Calculated properties

BaAg8Al4 (space group I4/mmm, No. 139); r²SCAN; magnetic moment per atom: 0.0 Bohr magnetons per atom
SiSe (space group Pnma); optB86b-vdW; magnetic moment per atom: 0.0 Bohr magnetons per atom
BaMn2O4 (space group Pbcn, No. 60); r²SCAN; magnetic moment per atom: 0.0 Bohr magnetons per atom
Fe7Ir (space group Im-3m, No. 229); r²SCAN; magnetic moment per atom: 2.5 Bohr magnetons per atom
Ge5Te6 (space group C2/c); HSEsol; magnetic moment per atom: 0.0 Bohr magnetons per atom
Mg(OH)F (space group Pnma); HSE06; magnetic moment per atom: 0.0 Bohr magnetons per atom
A15 wolfram; r²SCAN; magnetic moment per atom: 0.0 Bohr magnetons per atom
CdZnSe2 (space group P-4m2); r²SCAN; magnetic moment per atom: 0.0 Bohr magnetons per atom
Mg2VO4 (space group I41/amd); HSE06 (remark: the magnetic order is undecided); magnetic moment per atom: 0.1 Bohr magnetons per atom
Cu2InAlS4 (space group I-4, No. 82); r²SCAN; magnetic moment per atom: 0.0 Bohr magnetons per atom
MgBe2 (space group P6/mmm); r²SCAN; magnetic moment per atom: 0.0 Bohr magnetons per atom
Ni7SbAs2 (space group I4/mmm, No. 139); r²SCAN; magnetic moment per atom: 0.0 Bohr magnetons per atom
Ga2PbTe (space group I-42d, No. 122); HSE06+D3; magnetic moment per atom: 0.0 Bohr magnetons per atom
NbMoTe4 (space group P-6m2); rev-vdW-DF2; magnetic moment per atom: 0.0 Bohr magnetons per atom
CsHgBr3 (space group P3_121, No. 152); r2SCAN+rVV10; magnetic moment per atom: 0.0 Bohr magnetons per atom
LaCoGeN (space group P4/nmm, No. 129); r²SCAN; magnetic moment per atom: 0.0 Bohr magnetons per atom
Ba2CuO2I (space group P2_1/m, No. 11); HSE06; magnetic moment per atom: 0.0 Bohr magnetons per atom
Ba4PbBi3O12 (space group C2/m); r²SCAN; magnetic moment per atom: 0.0 Bohr magnetons per atom
HgZnSi2As4 (space group I-4, No. 82); r2SCAN+rVV10; magnetic moment per atom: 0.0 Bohr magnetons per atom
LaCoGe3 (space group I4mm, No. 107); r2SCAN+rVV10; magnetic moment per atom: 0.0 Bohr magnetons per atom
Fe2Co3Ga (space group P-3m1, No. 164); r²SCAN; magnetic moment per atom: 1.7 Bohr magnetons per atom
CaAg6Ge2 (space group P-3m1, No. 164); r2SCAN+rVV10; magnetic moment per atom: 0.0 Bohr magnetons per atom
CaYCuAs2 (space group P6_3mc, No. 186); r²SCAN; magnetic moment per atom: 0.0 Bohr magnetons per atom
Bi2OSe2 (space group C2/m, No. 12); r2SCAN+rVV10; magnetic moment per atom: 0.0 Bohr magnetons per atom